La<sub>2</sub>CoNi intermetallic (R3m) / r2SCAN+rVV10 / states at the Fermi level per eV per atom of its element (La 5d) 0.92 / states at the Fermi level per eV per atom of its element (La 4f) 0.068 / states at the Fermi level per eV per atom of its element (Co 3d) 0.69 / states at the Fermi level per eV per atom of its element (Ni 3d) 0.38
rhodium zinc germanide (Rh<sub>3</sub>Zn<sub>2</sub>Ge<sub>2</sub>) (R-3m) / r2SCAN / states at the Fermi level per eV per atom of its element (Rh 4d) 0.58 / states at the Fermi level per eV per atom of its element (Zn 3d) 0.015 / states at the Fermi level per eV per atom of its element (Ge 4s) 0.049 / states at the Fermi level per eV per atom of its element (Ge 4p) 0.35